{"formula": "FeS", "sg": "P4/nmm", "case": "+2% strain along [100], no Poisson relaxation", "xc": "DFT (LDA)", "lowest Γ-point phonon frequency excluding acoustic modes (imaginary reported as negative) [cm-1]": 261.0}
{"formula": "N₃Sc₄", "sg": "I4/mmm", "xc": "DFT-HSE06", "electronic DOS in a window of about ±0.2 eV centered on the Fermi energy [states/eV per atom]": 0.273}
{"formula": "Ga₃S₃Sb", "sg": "Cm", "xc": "DFT-r2SCAN", "remark": "without LO-TO splitting", "maximum zone-center phonon frequency (no LO-TO splitting) [cm-1]": 388}
{"formula": "GaNi₂", "sg": "I4/mcm", "case": "under an applied pressure of 8 GPa", "xc": "r2SCAN-L", "electronic DOS in a window of about ±0.2 eV centered on the Fermi energy [states/eV per atom]": 0.707}
{"formula": "Ag₂Au₂CaSi₄Sr", "sg": "C222", "case": "in the unit cell of SrCaAg₂Cu₂Si₄", "xc": "DFT-r2SCAN", "lowest Γ-point phonon frequency excluding acoustic modes (imaginary reported as negative) [cm-1]": 73.46}
{"formula": "GaIn₂N₄Sc", "sg": "C2/m", "case": "(010)-plane biaxial strain: -1.5%", "xc": "DFT-PBEsol", "atomic volume [A^3/atom]": 11.2}
{"formula": "CuIn₃Pd₄", "sg": "P4/mmm", "case": "in the unit cell of Pd₄CuAl₃", "xc": "DFT-PBEsol", "calculated energy gap [eV]": 0.00}
{"formula": "Mg3Zn2O5", "sg": "R-3m", "xc": "DFT-r2SCAN", "atomic volume [A^3/atom]": 9.5}
{"formula": "InPt₂Sc", "sg": "P6₃/mmc", "xc": "DFT-PBEsol", "atomic volume [A^3/atom]": 18.3}
{"formula": "AgCu₃MgSn", "sg": "R3m", "xc": "DFT-HSE06", "lowest Γ-point phonon frequency excluding acoustic modes (imaginary reported as negative) [cm-1]": 29.80}
{"formula": "AsOsPd", "sg": "F4̄3m", "xc": "PET-OMat-S (machine-learned potential)", "bulk modulus B [GPa]": 186}
{"formula": "AuNiY", "sg": "Imma", "case": "in the unit cell of YPtNi", "xc": "HSE12s+SOC", "calculated energy gap [eV]": 0.00}
{"formula": "Br₄HfI₂Rb₂", "sg": "C2/m", "xc": "DFT-r2SCAN", "lowest Γ-point phonon frequency excluding acoustic modes (imaginary reported as negative) [cm-1]": 16.42, "mean electronic dielectric constant ε_∞": 3.311, "mean long-wavelength refractive index": 1.820}
{"formula": "LuC₃O₆H₃", "sg": "R3m", "xc": "DFT-HSE06", "remark": "doubtful: it includes the strain energy of another functional's geometry", "ΔE_f [eV per atom]": -1.47}
{"formula": "Ga₂Mg₆N", "sg": "Fm3̄m", "xc": "DFT-HSE06", "calculated energy gap [eV]": 0.00}
{"formula": "AsAuSr₂", "sg": "R3m", "xc": "r2SCAN+D3(BJ)", "atomic volume [A^3/atom]": 32.5}
{"formula": "Na3PS4", "sg": "Pmn21", "xc": "PET-MAD-S 1.6 (machine-learned potential)", "ΔE_f [eV per atom]": -1.03}
{"formula": "cubic HgTe", "sg": "F4̄3m", "case": "(110)-plane biaxial strain: +1%", "xc": "DFT-r2SCAN", "mass density [g cm⁻³]": 7.591, "mean nearest-neighbour (NN) spacing [angstrom]": 2.855, "shortest Hg–neighbor distance in the first coordination shell [angstrom]": 2.855, "longest center-to-vertex distance in the Hg coordination polyhedron [angstrom]": 2.860, "ε_zz (z normal to the (110) plane) [%]": -0.943, "experiment": "unstrained HgTe (zincblende, F-43m): density = 8.12 g/cm³ (300 K)"}
{"formula": "Au₂CdSc", "sg": "Fm3̄m", "xc": "DFT-PBEsol", "electronic DOS in a window of about ±0.2 eV centered on the Fermi energy [states/eV per atom]": 0.516, "average Fermi velocity [10⁵ m/s]": 6.965}
{"formula": "GaAlN2", "sg": "I-42d", "case": "-0.75% biaxial strain in the (001) plane", "xc": "PET-OMat-S (machine-learned potential)", "remark": "without LO-TO splitting", "maximum zone-center phonon frequency (no LO-TO splitting) [cm-1]": 707}
{"formula": "2H-CdI₂", "xc": "r2SCAN+rVV10", "mass density [g cm⁻³]": 5.604, "mean nearest-neighbour (NN) spacing [angstrom]": 3.002, "unit-cell edge length a [angstrom]": 4.257, "lattice parameter c [angstrom]": 6.915, "average Cd-site bond length (6 nearest neighbors) [angstrom]": 3.002, "experiment": "density = 5.67 g/cm³ (α (C6)), a = 4.24 Å (CdI2 type)"}
{"formula": "Pt₂SiSnZr₂", "sg": "R3m", "case": "in the unit cell of Zr₂Pt₂GeSi", "xc": "DFT-PBEsol", "calculated smallest direct gap [eV]": 1.421}
{"formula": "CaInLiSc", "sg": "F4̄3m", "xc": "optB86b-vdW", "remark": "without LO-TO splitting", "maximum zone-center phonon frequency (no LO-TO splitting) [cm-1]": 281}
{"formula": "HgSe", "sg": "P4₂/mnm", "case": "in the unit cell of HgS", "xc": "DFT-r2SCAN", "mean nearest-neighbour (NN) spacing [angstrom]": 2.524, "average Se-site bond length (4 nearest neighbors) [angstrom]": 2.578}